DFT results

| crystal | space group | functional | remark | result |
|---|---|---|---|---|
| IrSm3 | Pnma, no. 62 | r2SCAN | 4f moments left out | logarithmic volume derivative of the magnetic moment 5.32; inverse volume compressibility 53.6 GPa |
| Y3Au4Al2 | C2/m | r2SCAN | - | ħω_p (intraband, unscreened) 4.01 eV; minimum unscreened plasma energy over polarizations 3.11 eV; lowest plasmon energy 12.94 eV; LSPR quality factor −ε′/ε″ (λ = 633 nm) 0.47; solar absorptance αs (opaque) 39 %; visible light transmission (VLT) through a 10 nm film 35 % |